[r²SCAN] Ir-Pt compound Ir3Pt [No. 12], Pd on the Pt site, substitution level 1/9: density of states within about 0.4 eV of the Fermi level = 1.042 states/eV per atom
[DFT-LDA] D019 Fe3Ge [No. 194], Ni on the Fe site, Ni doping level: 16.7%: density of states within about 0.4 eV of the Fermi level = 1.014 states/eV per atom, spin polarisation near the Fermi level = -34.35 %, net spin moment of the cell = 10.49 μB, largest spin moment on one atom = 2.128 μB
[GGA-PBEsol] Sr-La-Al compound SrLa3Al8 [No. 156]: density of states within about 0.4 eV of the Fermi level = 0.602 states/eV per atom
[HSE] yttrium indium nitride Y6In2N [No. 225], Tl on the In site, substitution level 1/8 (remark: doubtful): density of states within about 0.4 eV of the Fermi level = 0.648 states/eV per atom
[mBEEF] lanthanum iridium selenide LaIr4Se8 [No. 166]: density of states within about 0.4 eV of the Fermi level = 0.462 states/eV per atom
[HSE] La-Rh-Pt-Sn compound La3Rh2PtSn3 [No. 157], neutral Sn on the Rh site, 27-atom supercell: density of states within about 0.4 eV of the Fermi level = 0.269 states/eV per atom
[r²SCAN+SOC] titanium platinum phosphide TiPt5P [No. 123], Hf on the Ti site, substitution level 1/4: density of states within about 0.4 eV of the Fermi level = 0.533 states/eV per atom
[SOGGA11] Ta-Mo-Fe compound Ta5Mo4Fe [No. 123], neutral Mo vacancy (14-fold site), 40-atom supercell: density of states within about 0.4 eV of the Fermi level = 0.773 states/eV per atom, spin polarisation near the Fermi level = 4.52 %, net spin moment of the cell = 2.129 μB, largest spin moment on one atom = 0.869 μB
[optB88-vdW] Al3Ga2N3P2 [No. 160], In on the Al site (next to 1 N), substitution level 1/12: density of states within about 0.4 eV of the Fermi level = 0.083 states/eV per atom
[SOGGA] C54 TiSi2 [No. 70], Bi on the Ti site, substitution level 1/12: density of states within about 0.4 eV of the Fermi level = 0.405 states/eV per atom
[r²SCAN+rVV10] iridium cobalt silicide IrCo7Si8 [No. 146], Mn on the Co site (site 3 of 3), substitution level 1/14: density of states within about 0.4 eV of the Fermi level = 0.471 states/eV per atom
[MGGAC] niobium nitride Nb4N5 [No. 87], B on the N site (4-fold site), substitution level 1/20: density of states within about 0.4 eV of the Fermi level = 0.210 states/eV per atom
[HSE] titanium selenide Ti3Se4 [No. 176], N on the Se site (6-fold site), N doping level: 6.25%: density of states within about 0.4 eV of the Fermi level = 0.375 states/eV per atom
[optB88-vdW] CrB-type NbB [No. 63]: density of states within about 0.4 eV of the Fermi level = 0.248 states/eV per atom
[HSE] chromium platinum antimonide CrPt6Sb [No. 123], neutral Pt vacancy (next to 8 Pt and 4 Sb), 32-atom supercell: density of states within about 0.4 eV of the Fermi level = 0.438 states/eV per atom, spin polarisation near the Fermi level = 4.51 %, net spin moment of the cell = 18.07 μB, largest spin moment on one atom = 3.487 μB
[OFR2] ZrSi2 [C2/c], In substituting for Si (next to 4 Si and 4 Zr), 1 in 20: density of states within about 0.4 eV of the Fermi level = 0.226 states/eV per atom
[r²SCAN] Nb-Ni-Sn compound NbNiSn [No. 194], neutral Sn vacancy, 36-atom supercell: density of states within about 0.4 eV of the Fermi level = 0.789 states/eV per atom
[HSE] Ba2CaRuO6 [Fm-3m], Ta substituting for Ca, 1 in 4 (remark: not the ground state): density of states within about 0.4 eV of the Fermi level = 0.148 states/eV per atom, spin polarisation near the Fermi level = 99.02 %, net spin moment of the cell = 11 μB, largest spin moment on one atom = 1.595 μB
[HSE] Sc-Pt-Zn-Ga compound ScPt2Zn2Ga2 [No. 166], neutral Ga on the Pt site, 28-atom supercell: density of states within about 0.4 eV of the Fermi level = 0.317 states/eV per atom
[GGA-PBEsol] ZrNi4Ga [F-43m], neutral Ga vacancy, 24-atom cell: density of states within about 0.4 eV of the Fermi level = 0.822 states/eV per atom
[DFT-LDA] La-Ga compound LaGa3 [No. 194]: density of states within about 0.4 eV of the Fermi level = 0.325 states/eV per atom
[r²SCAN+SOC] rock-salt InAs [No. 225], S on the As site, substitution level 1/16 (remark: doubtful): density of states within about 0.4 eV of the Fermi level = 0.477 states/eV per atom
[r²SCAN] strontium palladium copper germanide SrPdCuGe2 [No. 119], In on the Ge site, substitution level 1/10: density of states within about 0.4 eV of the Fermi level = 0.417 states/eV per atom
[HSE] Hf-In-Bi compound HfIn15Bi16 [No. 119]: density of states within about 0.4 eV of the Fermi level = 0.300 states/eV per atom